Relaxed structures from a DFT study of these cases:
- an O vacancy with added N near the interface of amorphous Al2O3 on SnO(001)
- an O vacancy near the interface of amorphous Al2O3 on SnO(001)

They can include metastable forms and reference structures, such as a clean host or a free molecule. Learned potentials proposed many of the starting structures, and made any amorphous part.

A periodic cell (Al50NO122Sn48, net moment 1 μB), relaxed in r2SCAN+rVV10:
221
Lattice="10.7281 0 0 0 10.7281 0 0 0 28.4067" pbc="T T T"
Sn 7.094 1.921 1.724
Sn 4.519 4.569 1.723
Sn 9.931 4.679 1.696
Sn 7.159 7.329 1.702
Sn 9.727 10.064 1.707
Sn 1.756 1.962 1.757
Sn 1.837 7.367 1.872
Sn 4.328 9.935 1.904
O 8.534 3.326 2.777
O 5.683 0.541 2.901
O 0.327 0.678 2.897
O 3.17 3.269 2.946
O 5.905 5.907 2.854
O 3.223 5.951 2.884
O 8.588 6.011 2.851
O 0.555 6.05 2.945
O 5.744 8.583 2.909
O 0.377 8.737 2.851
O 8.432 8.697 2.919
O 2.991 0.596 3.008
O 8.352 0.662 2.986
O 5.847 3.224 2.971
O 0.478 3.361 2.963
O 3.056 8.614 3.174
Sn 9.778 2.012 4.038
Sn 7.234 4.617 3.997
Sn 9.824 7.361 4.029
Sn 4.442 1.93 4.097
Sn 1.847 4.631 4.076
Sn 4.526 7.22 4.101
Sn 1.636 10.038 4.124
Sn 7.084 9.987 4.071
Sn 7.131 1.876 6.55
Sn 9.903 4.583 6.546
Sn 1.769 1.871 6.56
Sn 4.537 4.53 6.551
Sn 1.825 7.239 6.553
Sn 7.189 7.251 6.555
Sn 4.413 9.892 6.566
Sn 9.772 9.943 6.554
O 8.532 3.239 7.642
O 0.417 8.594 7.639
O 0.375 0.548 7.686
O 3.056 0.504 7.715
O 5.737 0.515 7.67
O 8.416 0.557 7.726
O 0.482 3.231 7.719
O 3.174 3.182 7.674
O 5.852 3.193 7.75
O 0.541 5.911 7.718
O 3.216 5.869 7.672
O 5.905 5.87 7.689
O 8.578 5.922 7.687
O 5.787 8.558 7.676
O 8.471 8.603 7.743
O 3.108 8.547 7.764
Sn 9.81 1.892 8.845
Sn 1.863 4.543 8.85
Sn 7.219 4.55 8.844
Sn 9.873 7.254 8.847
Sn 4.459 1.849 8.858
Sn 4.512 7.197 8.857
Sn 1.731 9.906 8.853
Sn 7.095 9.929 8.866
Sn 1.773 1.748 11.27
Sn 4.676 4.402 11.338
Sn 9.954 4.441 11.255
Sn 1.955 7.128 11.3
Sn 7.17 7.209 11.299
Sn 9.719 9.934 11.302
Sn 7.077 1.859 11.382
Sn 4.397 9.812 11.363
O 3.173 3.042 12.309
O 8.682 5.884 12.288
O 0.416 8.498 12.308
O 2.98 0.374 12.425
O 0.307 0.485 12.403
O 8.625 3.182 12.382
O 3.321 5.746 12.418
O 0.639 5.813 12.435
O 5.678 0.405 12.467
O 8.348 0.487 12.515
O 0.533 3.133 12.461
O 6.004 5.874 12.459
O 5.804 8.511 12.466
N 5.878 3.143 12.635
O 3.119 8.429 12.591
O 8.487 8.532 12.556
Sn 9.919 7.158 13.337
Sn 1.97 4.382 13.529
Sn 9.831 1.854 13.633
Sn 1.704 9.847 13.625
Sn 4.477 1.831 13.666
Sn 7.244 4.463 13.651
Sn 4.564 7.099 13.684
Sn 7.052 9.88 13.658
O 10.496 4.58 15.608
Al 10.416 6.539 15.867
O 1.524 6.272 16.043
O 3.098 8.819 16.409
Al 1.382 4.547 16.524
O 0.114 8.213 16.648
O 8.952 6.083 16.903
Al 1.894 7.733 16.935
O 2.611 3.524 17.064
Al 9.532 4.404 17.078
O 8.896 0.069 17.296
O 0.574 1.648 17.295
O 8.637 2.99 17.561
Al 9.879 9.312 17.619
Al 3.875 9.811 17.571
O 5.817 4.061 17.656
Al 2.198 2.031 17.81
O 3.396 0.726 17.894
Al 9.705 1.547 17.863
O 0.282 4.724 18.042
O 8.318 8.562 17.956
O 5.659 9.428 17.969
Al 7.34 10.236 18.168
Al 6.968 2.997 18.361
Al 8.364 6.867 18.367
O 4.373 6.704 18.48
O 1.731 7.121 18.639
O 6.709 1.255 18.688
O 6.764 6.658 18.91
Al 5.74 5.165 19.006
Al 5.537 7.925 18.965
O 3.064 9.333 19.095
O 10.713 9.453 19.195
Al 0.496 5.931 19.352
O 9.591 1.268 19.587
O 9.456 6.208 19.581
O 2.198 1.961 19.677
Al 3.233 6.176 19.679
Al 3.017 0.296 19.809
O 7.089 4.099 19.793
Al 1.581 8.596 19.916
O 7.681 10.139 19.959
O 1.888 5.033 20.187
O 4.57 5.165 20.425
Al 9.537 10.104 20.434
Al 6.428 0.802 20.457
O 4.564 0.602 20.648
O 5.681 8.416 20.699
Al 2.094 3.327 20.802
O 0.541 7.3 20.77
O 2.99 7.372 21.025
Al 9.98 2.057 21.061
O 1.885 10.018 21.079
O 8.939 8.496 21.302
O 6.243 2.318 21.419
Al 9.413 6.708 21.354
Al 7.225 9.025 21.527
O 0.572 3.078 21.601
Al 7.244 3.91 21.562
O 10.051 0.43 21.82
O 3.558 3.188 21.801
O 8.845 3.174 21.826
O 7.86 5.828 21.892
Al 4.451 7.94 21.901
Al 4.621 1.812 21.961
Al 1.48 6.45 22.068
O 6.854 10.7 22.101
Al 4.338 4.864 22.217
O 10.575 5.611 22.35
O 4.982 6.514 22.73
Al 2.088 9.505 22.737
Al 10.104 3.929 22.925
O 2.623 5.308 22.895
O 6.012 4.342 23.009
O 3.849 9.232 22.959
Al 6.726 6.363 23.142
O 6.907 8.258 23.096
O 1.483 7.87 23.225
Al 10.495 0.598 23.527
Al 7.385 0.624 23.613
O 4.385 1.094 23.554
O 1.354 10.636 23.842
O 10.484 2.313 23.934
O 7.289 2.281 24.127
O 8.95 10.695 24.127
O 9.111 4.42 24.346
Al 4.664 9.992 24.349
O 3.993 3.689 24.647
Al 2.65 4.84 24.625
Al 5.862 3.369 24.672
O 6.413 10.411 24.824
O 7.141 6.64 24.851
Al 1.442 7.463 24.931
Al 6.931 8.453 24.902
Al 3.73 1.848 25.091
O 1.068 4.313 25.2
O 5.132 8.419 25.26
Al 8.386 3 25.425
O 2.884 6.452 25.407
O 10.669 6.737 25.468
Al 0.482 2.555 25.579
O 3.595 10.62 25.629
O 2.092 1.849 25.701
Al 10.085 5.041 25.703
Al 1.678 0.017 25.809
O 1.419 8.928 25.814
O 5.29 2.048 25.886
O 6.978 4.036 25.904
Al 9.093 10.613 25.915
O 10.69 0.603 25.995
O 8.473 8.873 26.036
Al 4.316 7.213 26.296
Al 6.314 0.753 26.426
O 8.018 1.195 26.429
Al 7.062 5.72 26.354
O 9.848 3.337 26.456
Al 9.595 7.562 26.683
O 8.768 5.987 26.87
O 5.541 6.232 27
O 3.417 8.244 27.436
Al 3.883 9.998 27.378
Al 1.601 8.696 27.598
O 5.518 10.52 27.594
O 2.137 10.412 27.701
O 10.689 8.146 27.905

A periodic cell (Al50NO122Sn48, charge -1), relaxed in r2SCAN+rVV10:
221
Lattice="10.7281 0 0 0 10.7281 0 0 0 28.4067" pbc="T T T"
Sn 1.729 2.006 1.725
Sn 7.067 1.955 1.686
Sn 4.518 4.6 1.683
Sn 9.935 4.713 1.658
Sn 7.154 7.361 1.66
Sn 9.693 10.102 1.673
Sn 1.827 7.413 1.845
Sn 4.291 9.976 1.879
O 8.524 3.355 2.707
O 0.285 0.719 2.846
O 5.913 5.937 2.805
O 3.227 5.999 2.818
O 8.597 6.044 2.797
O 5.716 8.615 2.838
O 0.354 8.777 2.797
O 5.642 0.576 2.855
O 8.312 0.691 2.94
O 3.16 3.309 2.891
O 5.837 3.256 2.937
O 0.468 3.401 2.936
O 0.562 6.09 2.901
O 8.407 8.729 2.881
O 2.949 0.634 2.964
O 3.035 8.658 3.139
Sn 9.748 2.05 4.003
Sn 7.236 4.649 3.958
Sn 1.848 4.672 4.043
Sn 9.813 7.396 3.994
Sn 7.051 10.018 4.035
Sn 4.419 1.969 4.068
Sn 4.522 7.253 4.06
Sn 1.598 10.08 4.092
Sn 1.743 1.905 6.536
Sn 7.102 1.905 6.531
Sn 4.551 4.551 6.534
Sn 9.914 4.614 6.522
Sn 1.825 7.27 6.525
Sn 7.186 7.275 6.527
Sn 4.369 9.916 6.538
Sn 9.727 9.976 6.524
O 5.686 0.537 7.629
O 0.326 0.581 7.643
O 3.171 3.209 7.631
O 8.53 3.267 7.592
O 3.235 5.898 7.632
O 0.389 8.626 7.579
O 5.758 8.579 7.619
O 3.001 0.528 7.688
O 8.366 0.585 7.707
O 0.479 3.265 7.71
O 0.56 5.947 7.692
O 5.926 5.893 7.666
O 8.599 5.954 7.652
O 8.447 8.629 7.723
O 5.849 3.216 7.755
O 3.079 8.575 7.755
Sn 4.429 1.868 8.837
Sn 9.783 1.92 8.819
Sn 1.874 4.576 8.825
Sn 7.235 4.578 8.823
Sn 4.51 7.225 8.829
Sn 9.873 7.288 8.815
Sn 1.684 9.932 8.821
Sn 7.052 9.95 8.837
Sn 1.745 1.765 11.267
Sn 4.683 4.417 11.329
Sn 9.963 4.454 11.251
Sn 1.962 7.142 11.31
Sn 7.167 7.232 11.3
Sn 9.674 9.953 11.307
Sn 7.051 1.874 11.372
Sn 4.357 9.824 11.367
O 3.167 3.056 12.301
O 8.699 5.905 12.276
O 0.396 8.519 12.299
O 2.928 0.383 12.429
O 0.258 0.504 12.407
O 8.619 3.197 12.367
O 3.333 5.759 12.434
O 5.631 0.419 12.473
O 8.303 0.501 12.535
O 0.527 3.149 12.49
O 0.66 5.831 12.459
O 6.021 5.891 12.469
O 5.785 8.527 12.467
N 5.87 3.159 12.649
O 3.099 8.439 12.631
O 8.466 8.549 12.594
Sn 9.916 7.175 13.329
Sn 1.981 4.389 13.524
Sn 9.799 1.872 13.631
Sn 7.244 4.472 13.648
Sn 1.665 9.865 13.62
Sn 4.462 1.854 13.669
Sn 4.571 7.111 13.69
Sn 7.01 9.901 13.666
O 10.497 4.574 15.593
Al 10.414 6.531 15.842
O 1.523 6.268 16.035
O 3.099 8.812 16.411
Al 1.395 4.534 16.483
O 0.115 8.203 16.651
O 8.955 6.073 16.894
Al 1.891 7.725 16.921
O 2.613 3.528 17.085
Al 9.539 4.396 17.059
O 8.9 0.062 17.293
O 0.582 1.631 17.298
O 8.644 2.984 17.558
O 5.818 4.051 17.65
Al 9.882 9.305 17.609
Al 3.879 9.805 17.563
Al 2.203 2.026 17.807
O 3.401 0.719 17.897
Al 9.711 1.54 17.854
O 0.287 4.712 18.026
O 8.321 8.555 17.95
O 5.662 9.421 17.964
Al 7.344 10.227 18.154
Al 6.974 2.99 18.349
Al 8.369 6.858 18.354
O 4.382 6.691 18.472
O 1.74 7.111 18.63
O 6.713 1.248 18.679
O 6.77 6.649 18.903
Al 5.742 5.157 18.994
Al 5.543 7.916 18.953
O 3.073 9.323 19.092
O 10.718 9.445 19.187
Al 0.499 5.917 19.33
O 9.594 1.258 19.58
O 9.462 6.2 19.57
O 2.201 1.948 19.677
Al 3.234 6.167 19.664
Al 3.022 0.286 19.801
O 7.091 4.09 19.784
Al 1.585 8.586 19.904
O 7.684 10.131 19.948
O 1.888 5.025 20.182
Al 6.432 0.793 20.445
O 4.569 5.152 20.413
Al 9.542 10.097 20.423
O 4.568 0.591 20.64
O 5.684 8.407 20.687
Al 2.098 3.318 20.794
O 0.545 7.291 20.759
O 2.996 7.359 21.015
Al 9.987 2.044 21.054
O 1.887 10.005 21.07
Al 9.421 6.699 21.34
O 8.944 8.486 21.29
O 6.246 2.308 21.409
Al 7.23 9.016 21.513
O 0.577 3.069 21.594
Al 7.248 3.899 21.551
O 10.057 0.419 21.812
O 3.563 3.177 21.792
O 8.85 3.163 21.813
O 7.867 5.817 21.879
Al 4.455 7.931 21.889
Al 4.625 1.801 21.953
Al 1.486 6.436 22.052
O 6.859 10.69 22.088
Al 4.341 4.853 22.204
O 10.579 5.6 22.338
O 4.987 6.503 22.715
Al 2.091 9.49 22.727
Al 10.108 3.918 22.914
O 2.628 5.295 22.883
O 3.853 9.222 22.948
O 6.015 4.332 22.996
Al 6.73 6.352 23.127
O 6.912 8.245 23.08
O 1.488 7.855 23.213
Al 10.5 0.582 23.524
O 4.386 1.082 23.544
Al 7.388 0.609 23.602
O 1.36 10.621 23.831
O 10.486 2.3 23.92
O 7.29 2.268 24.108
O 8.952 10.679 24.113
O 9.112 4.405 24.33
Al 4.663 9.977 24.346
O 3.995 3.673 24.637
Al 2.653 4.825 24.613
Al 5.862 3.354 24.659
O 7.146 6.627 24.834
O 6.414 10.397 24.808
Al 1.443 7.449 24.921
Al 6.932 8.439 24.886
Al 3.733 1.829 25.086
O 1.069 4.298 25.183
O 5.133 8.4 25.234
Al 8.388 2.982 25.411
O 2.884 6.437 25.393
O 10.666 6.722 25.447
Al 0.484 2.54 25.566
O 3.602 10.612 25.627
O 2.094 1.835 25.69
Al 10.084 5.027 25.69
O 1.427 8.91 25.804
Al 1.684 10.726 25.809
O 5.296 2.034 25.875
O 6.981 4.021 25.886
Al 9.096 10.595 25.904
O 10.692 0.588 25.97
O 8.468 8.858 26.013
Al 7.062 5.705 26.336
Al 4.316 7.205 26.281
Al 6.32 0.739 26.415
O 8.023 1.184 26.403
O 9.85 3.321 26.439
Al 9.589 7.547 26.662
O 8.768 5.969 26.845
O 5.538 6.212 26.97
O 3.424 8.236 27.417
Al 3.885 9.991 27.401
Al 1.601 8.677 27.6
O 5.535 10.488 27.567
O 2.128 10.4 27.682
O 10.675 8.145 27.873

A periodic cell (Al50NO122Sn48, charge -1), relaxed in HSE06+D3(BJ):
221
Lattice="10.7281 0 0 0 10.7281 0 0 0 28.4067" pbc="T T T"
Sn 7.068 1.931 1.743
Sn 4.527 4.595 1.729
Sn 9.929 4.691 1.715
Sn 7.16 7.334 1.717
Sn 9.686 10.082 1.738
Sn 1.719 2.006 1.775
Sn 1.822 7.43 1.879
Sn 4.286 9.974 1.91
O 8.524 3.325 2.76
O 3.234 6.017 2.83
O 5.628 0.555 2.903
O 0.275 0.718 2.886
O 3.161 3.319 2.929
O 5.923 5.917 2.863
O 8.607 6.012 2.858
O 0.574 6.093 2.922
O 5.706 8.599 2.857
O 8.401 8.695 2.939
O 0.35 8.773 2.857
O 2.94 0.638 2.993
O 8.303 0.659 2.994
O 5.839 3.235 2.979
O 0.467 3.4 2.994
O 3.03 8.67 3.167
Sn 7.234 4.623 4.007
Sn 9.819 7.375 4.039
Sn 4.412 1.962 4.1
Sn 9.746 2.032 4.051
Sn 1.853 4.682 4.069
Sn 4.516 7.253 4.082
Sn 7.038 9.991 4.075
Sn 1.603 10.081 4.128
Sn 9.916 4.603 6.547
Sn 1.828 7.275 6.548
Sn 9.724 9.963 6.549
Sn 1.733 1.909 6.56
Sn 7.096 1.892 6.553
Sn 4.552 4.553 6.555
Sn 7.191 7.262 6.551
Sn 4.365 9.915 6.56
O 3.167 3.216 7.642
O 8.525 3.249 7.605
O 3.246 5.905 7.645
O 0.39 8.624 7.601
O 5.759 8.57 7.624
O 2.989 0.535 7.698
O 5.674 0.529 7.652
O 0.314 0.578 7.652
O 8.355 0.566 7.719
O 0.475 3.261 7.736
O 0.569 5.944 7.698
O 5.935 5.884 7.684
O 8.609 5.936 7.671
O 8.448 8.611 7.741
O 5.845 3.208 7.762
O 3.08 8.582 7.773
Sn 4.421 1.869 8.84
Sn 9.775 1.908 8.826
Sn 1.876 4.578 8.832
Sn 7.235 4.564 8.828
Sn 4.515 7.225 8.836
Sn 9.878 7.277 8.825
Sn 1.683 9.935 8.829
Sn 7.048 9.936 8.844
Sn 9.961 4.449 11.249
Sn 1.732 1.778 11.259
Sn 7.043 1.869 11.349
Sn 4.677 4.426 11.313
Sn 1.967 7.148 11.31
Sn 7.191 7.228 11.3
Sn 4.355 9.834 11.343
Sn 9.672 9.937 11.316
O 3.153 3.074 12.283
O 8.611 3.183 12.34
O 8.724 5.895 12.284
O 0.404 8.511 12.319
O 2.912 0.391 12.392
O 0.242 0.503 12.4
O 3.345 5.769 12.428
O 5.8 8.534 12.428
O 5.613 0.423 12.455
O 8.284 0.486 12.509
O 0.518 3.153 12.492
O 0.675 5.836 12.45
O 6.037 5.893 12.455
N 5.863 3.16 12.612
O 3.114 8.453 12.606
O 8.484 8.529 12.612
Sn 9.934 7.161 13.334
Sn 1.979 4.401 13.513
Sn 4.458 1.869 13.635
Sn 9.787 1.869 13.609
Sn 7.235 4.455 13.622
Sn 1.679 9.875 13.6
Sn 6.998 9.902 13.641
Sn 4.585 7.125 13.659
O 10.502 4.563 15.639
Al 10.416 6.52 15.863
O 1.522 6.265 16.066
Al 1.395 4.536 16.513
O 3.094 8.804 16.451
O 0.111 8.199 16.677
O 8.965 6.064 16.927
Al 1.883 7.723 16.95
O 2.597 3.495 17.074
Al 9.559 4.394 17.111
O 8.902 0.052 17.332
O 0.576 1.61 17.345
O 8.661 2.985 17.616
Al 9.885 9.296 17.647
Al 3.879 9.79 17.601
O 5.831 4.039 17.694
Al 2.196 2.01 17.831
O 3.393 0.703 17.925
Al 9.71 1.527 17.902
O 8.326 8.548 17.983
O 5.67 9.415 17.995
O 0.306 4.718 18.065
Al 7.351 10.22 18.195
Al 6.985 2.987 18.398
Al 8.38 6.853 18.382
O 4.398 6.688 18.508
O 6.728 1.243 18.72
O 1.752 7.113 18.659
O 6.782 6.641 18.924
Al 5.75 5.154 19.027
Al 5.559 7.909 18.981
O 3.084 9.319 19.129
O 10.723 9.437 19.218
Al 0.514 5.926 19.363
O 9.602 1.236 19.623
O 9.477 6.205 19.595
O 2.219 1.951 19.698
Al 3.246 6.173 19.696
Al 3.031 0.285 19.824
O 7.089 4.088 19.826
Al 1.596 8.587 19.931
O 7.691 10.123 19.981
O 1.902 5.033 20.211
O 4.571 5.148 20.433
Al 6.437 0.783 20.478
Al 9.553 10.092 20.454
O 4.575 0.597 20.662
O 5.699 8.399 20.709
Al 2.11 3.321 20.812
O 0.56 7.291 20.781
O 3.009 7.36 21.043
Al 10.001 2.026 21.091
O 1.9 10.002 21.09
O 8.952 8.48 21.315
O 6.26 2.296 21.439
Al 9.432 6.696 21.363
Al 7.241 9.013 21.531
O 0.583 3.071 21.594
Al 7.258 3.888 21.583
O 10.077 0.405 21.843
O 3.572 3.175 21.808
O 8.861 3.154 21.827
O 7.886 5.811 21.907
Al 4.473 7.926 21.91
Al 4.634 1.803 21.97
Al 1.502 6.43 22.065
O 6.859 10.681 22.109
Al 4.352 4.849 22.218
O 10.594 5.597 22.345
O 5.003 6.495 22.724
Al 2.106 9.476 22.74
Al 10.121 3.916 22.911
O 2.644 5.293 22.9
O 6.02 4.324 23.008
O 3.867 9.215 22.963
Al 6.741 6.354 23.133
O 6.915 8.241 23.091
O 1.507 7.843 23.227
Al 7.385 0.61 23.615
Al 10.511 0.571 23.558
O 4.399 1.079 23.555
O 1.374 10.606 23.837
O 10.505 2.297 23.91
O 7.298 2.267 24.121
O 8.946 10.68 24.113
O 9.131 4.397 24.329
Al 4.674 9.976 24.355
O 4.004 3.665 24.648
Al 2.67 4.822 24.625
Al 5.869 3.346 24.669
O 7.153 6.628 24.836
O 6.419 10.394 24.82
Al 1.465 7.438 24.93
Al 6.938 8.436 24.891
Al 3.743 1.821 25.091
O 1.087 4.294 25.188
O 5.145 8.403 25.248
Al 8.399 2.988 25.405
O 2.904 6.429 25.407
O 10.687 6.712 25.445
Al 0.499 2.542 25.548
O 3.612 10.613 25.629
O 2.099 1.826 25.685
Al 10.1 5.021 25.685
O 1.451 8.9 25.805
Al 1.694 10.717 25.801
O 10.693 0.571 25.931
O 5.303 2.034 25.881
O 6.993 4.023 25.884
Al 9.091 10.589 25.895
O 8.481 8.85 26.006
Al 7.075 5.706 26.332
Al 4.332 7.207 26.293
Al 6.322 0.736 26.422
O 8.026 1.169 26.416
O 9.864 3.312 26.428
Al 9.608 7.542 26.65
O 8.785 5.967 26.833
O 5.558 6.217 26.972
O 3.435 8.234 27.429
Al 3.886 9.99 27.401
Al 1.61 8.677 27.601
O 5.525 10.503 27.579
O 2.133 10.399 27.674
O 10.691 8.139 27.859

A periodic cell (Al50NO122Sn48, net moment 1 μB), relaxed in HSE06+D3(BJ):
221
Lattice="10.7281 0 0 0 10.7281 0 0 0 28.4067" pbc="T T T"
Sn 9.92 4.666 1.745
Sn 7.093 1.903 1.771
Sn 1.745 1.964 1.8
Sn 4.522 4.564 1.761
Sn 7.162 7.308 1.75
Sn 9.723 10.051 1.764
Sn 1.829 7.384 1.899
Sn 4.324 9.934 1.924
O 8.528 3.305 2.822
O 5.671 0.523 2.939
O 0.318 0.682 2.936
O 5.907 5.889 2.898
O 3.221 5.966 2.893
O 8.591 5.988 2.906
O 5.735 8.57 2.923
O 0.374 8.738 2.904
O 2.985 0.599 3.028
O 8.345 0.639 3.03
O 5.843 3.207 3.004
O 3.166 3.277 2.978
O 0.472 3.365 3.009
O 0.559 6.058 2.963
O 8.426 8.674 2.965
O 3.053 8.624 3.193
Sn 7.226 4.598 4.037
Sn 4.434 1.923 4.121
Sn 9.773 2.001 4.078
Sn 1.847 4.643 4.096
Sn 4.517 7.221 4.116
Sn 9.827 7.346 4.066
Sn 7.071 9.967 4.101
Sn 1.642 10.04 4.152
Sn 1.759 1.876 6.573
Sn 7.125 1.872 6.561
Sn 4.532 4.534 6.561
Sn 9.899 4.582 6.561
Sn 1.823 7.245 6.565
Sn 7.19 7.247 6.568
Sn 4.41 9.893 6.577
Sn 9.77 9.939 6.568
O 8.523 3.233 7.648
O 0.418 8.597 7.65
O 3.047 0.511 7.715
O 5.727 0.513 7.679
O 0.365 0.551 7.692
O 8.408 0.551 7.728
O 0.474 3.234 7.729
O 3.166 3.189 7.676
O 5.844 3.191 7.747
O 0.543 5.913 7.718
O 3.219 5.875 7.676
O 5.906 5.868 7.693
O 8.579 5.915 7.698
O 5.787 8.556 7.676
O 8.471 8.598 7.749
O 3.108 8.553 7.769
Sn 4.451 1.853 8.85
Sn 9.8 1.889 8.843
Sn 1.861 4.548 8.846
Sn 7.212 4.545 8.838
Sn 9.873 7.252 8.848
Sn 4.512 7.199 8.852
Sn 1.73 9.91 8.85
Sn 7.092 9.926 8.862
Sn 1.758 1.761 11.247
Sn 9.946 4.447 11.237
Sn 7.066 1.865 11.342
Sn 4.663 4.413 11.304
Sn 1.954 7.137 11.281
Sn 7.188 7.214 11.282
Sn 4.396 9.825 11.323
Sn 9.718 9.927 11.293
O 3.155 3.059 12.277
O 8.61 3.182 12.342
O 8.697 5.888 12.279
O 0.423 8.496 12.307
O 2.966 0.382 12.373
O 5.662 0.415 12.429
O 0.293 0.489 12.384
O 0.518 3.142 12.44
O 0.643 5.823 12.408
O 3.324 5.756 12.393
O 6.01 5.882 12.421
O 5.818 8.524 12.418
O 8.33 0.487 12.47
O 3.132 8.442 12.546
N 5.866 3.151 12.581
O 8.503 8.527 12.553
Sn 9.932 7.154 13.324
Sn 1.962 4.396 13.5
Sn 4.471 1.848 13.617
Sn 9.814 1.861 13.594
Sn 7.227 4.458 13.609
Sn 4.573 7.115 13.636
Sn 1.717 9.859 13.588
Sn 7.041 9.893 13.617
O 10.494 4.576 15.636
Al 10.411 6.532 15.871
O 1.517 6.273 16.056
O 3.088 8.816 16.43
Al 1.375 4.552 16.538
O 0.104 8.213 16.657
O 8.955 6.079 16.917
Al 1.88 7.735 16.945
O 2.587 3.497 17.037
Al 9.544 4.407 17.112
O 8.891 0.064 17.315
O 0.561 1.632 17.322
O 8.647 2.996 17.6
Al 9.875 9.308 17.637
Al 3.869 9.801 17.59
O 5.823 4.055 17.68
Al 2.185 2.02 17.815
O 3.381 0.715 17.903
Al 9.698 1.539 17.891
O 8.316 8.561 17.969
O 5.659 9.426 17.981
O 0.294 4.735 18.063
Al 7.341 10.234 18.189
Al 6.973 2.999 18.39
Al 8.368 6.868 18.377
O 4.381 6.706 18.496
O 1.736 7.128 18.648
O 6.717 1.255 18.709
O 6.768 6.655 18.911
Al 5.742 5.166 19.018
Al 5.546 7.923 18.974
O 3.068 9.335 19.113
O 10.712 9.45 19.206
Al 0.503 5.946 19.367
O 9.59 1.252 19.61
O 9.465 6.22 19.588
O 2.209 1.968 19.68
Al 3.238 6.187 19.692
Al 3.02 0.3 19.813
O 7.08 4.102 19.815
Al 1.585 8.602 19.923
O 7.681 10.136 19.973
O 1.894 5.046 20.199
O 4.565 5.165 20.426
Al 9.541 10.104 20.445
Al 6.426 0.797 20.47
O 4.564 0.613 20.65
O 5.689 8.413 20.702
Al 2.099 3.334 20.802
O 0.55 7.307 20.773
O 2.998 7.377 21.034
Al 9.987 2.044 21.077
O 1.89 10.02 21.08
O 8.941 8.495 21.308
O 6.25 2.311 21.429
Al 9.418 6.711 21.358
Al 7.23 9.027 21.526
O 0.572 3.085 21.583
Al 7.247 3.904 21.575
O 10.062 0.422 21.83
O 3.561 3.191 21.799
O 8.849 3.171 21.819
O 7.873 5.827 21.9
Al 4.462 7.94 21.902
Al 4.624 1.82 21.959
Al 1.491 6.448 22.06
O 6.848 10.697 22.102
Al 4.342 4.864 22.212
O 10.584 5.612 22.336
O 4.991 6.511 22.72
Al 2.096 9.495 22.73
Al 10.111 3.932 22.901
O 2.633 5.31 22.893
O 6.011 4.339 23.002
O 3.856 9.23 22.955
Al 6.73 6.371 23.129
O 6.903 8.259 23.089
O 1.496 7.863 23.219
Al 10.499 0.592 23.54
O 4.392 1.096 23.545
Al 7.377 0.629 23.607
O 1.36 10.626 23.827
O 10.494 2.315 23.906
O 7.291 2.284 24.12
O 8.938 10.7 24.108
O 9.124 4.419 24.324
Al 4.668 9.996 24.337
O 3.996 3.685 24.639
Al 2.661 4.84 24.617
Al 5.862 3.366 24.662
O 7.141 6.647 24.834
O 6.411 10.412 24.816
Al 1.459 7.456 24.92
Al 6.931 8.454 24.889
Al 3.734 1.846 25.076
O 1.079 4.313 25.186
O 5.136 8.427 25.256
Al 8.392 3.013 25.397
O 2.898 6.449 25.402
O 10.684 6.732 25.447
Al 0.489 2.561 25.542
O 3.599 10.626 25.61
O 2.091 1.844 25.675
Al 10.095 5.04 25.678
Al 1.681 0.013 25.78
O 1.439 8.923 25.793
O 10.685 0.591 25.939
O 5.292 2.051 25.873
O 6.983 4.043 25.88
Al 9.082 10.611 25.888
O 8.48 8.87 26.011
Al 7.069 5.726 26.33
Al 4.326 7.219 26.29
Al 6.309 0.753 26.415
O 8.013 1.181 26.423
O 9.856 3.333 26.425
Al 9.609 7.562 26.651
O 8.779 5.99 26.837
O 5.555 6.24 26.984
O 3.421 8.247 27.429
Al 3.878 10.001 27.355
Al 1.605 8.702 27.576
O 5.5 10.539 27.586
O 2.138 10.415 27.674
O 10.701 8.145 27.871
